First-principles data

With HSE06, we obtain for the carbon–vacancy pair (C_Ge–V_Ge) in diamond-cubic germanium (space group Fd-3m) (at the measured lattice, charge -2, spin 1, about Cs symmetry, nucleus: Ge with 4 Ge at 2.46 to 2.49 Å, 7.11 Å from the atom with the most spin, mean of 2 alike) (remark: the isotropic part lacks core polarization) a principal ⁷³Ge hyperfine value (smallest in size) of -3.90 MHz, a principal ⁷³Ge hyperfine value (middle in size) of -4.05 MHz and a principal ⁷³Ge hyperfine value (largest in size) of -7.32 MHz.
Calculations on a nitrogen–nitrogen defect pair (N_O–N_O) in α-quartz germania (space group P3121) (charge +1, spin 1/2, about C1 symmetry, nucleus: Ge with 3 O at 1.72 to 1.75 Å and 1 N at 1.96 Å, 3.04 Å from the atom with the most spin) with HSE06 (remark: the isotropic part lacks core polarization) yield a principal ⁷³Ge hyperfine value (smallest in size) of 2.02 MHz, a principal ⁷³Ge hyperfine value (middle in size) of 3.66 MHz and a principal ⁷³Ge hyperfine value (largest in size) of 4.31 MHz.
Calculations on a germanium–nitrogen defect pair (Ge_Ga–N_i) in wurtzite gallium(III) nitride (space group P63mc) (charge +1, spin 1/2, about C1 symmetry, nucleus: Ge with 4 N at 1.80 to 1.88 Å, part of the defect, 2.66 Å from the atom with the most spin) with HSE06 (remark: the isotropic part lacks core polarization) yield a principal ⁷³Ge hyperfine value (smallest in size) of -19.0 MHz, a principal ⁷³Ge hyperfine value (middle in size) of -19.6 MHz and a principal ⁷³Ge hyperfine value (largest in size) of -27.3 MHz.
With HSE06, we obtain for a calcium–germanium defect pair (Ca_Y–Ge_Y) in cubic yttria (charge +1, spin 1/2, on the Y site with 6 O at a mean 2.28 Å and the Y site with 6 O at a mean 2.28 Å, about C1 symmetry, nucleus: Ge with 4 O at 1.79 to 1.82 Å, part of the defect, 2.93 Å from the atom with the most spin) (remark: the isotropic part lacks core polarization) a principal ⁷³Ge hyperfine value (smallest in size) of 0.91 MHz, a principal ⁷³Ge hyperfine value (middle in size) of 0.96 MHz and a principal ⁷³Ge hyperfine value (largest in size) of 1.07 MHz.
With HSE06, we obtain for a germanium–nitrogen defect pair (Ge_La–N_O) in hexagonal lanthana (space group P-3m1) (charge +1, spin 1/2, on the O site with 4 La at a mean 2.39 Å, about C1 symmetry, nucleus: Ge with 3 O at 1.78 to 1.82 Å and 1 N at 1.83 Å, part of the defect, 1.83 Å from the atom with the most spin) (remark: this charge is never the stable one; the isotropic part lacks core polarization) a principal ⁷³Ge hyperfine value (smallest in size) of 22.1 MHz, a principal ⁷³Ge hyperfine value (middle in size) of 23.6 MHz and a principal ⁷³Ge hyperfine value (largest in size) of 24.3 MHz.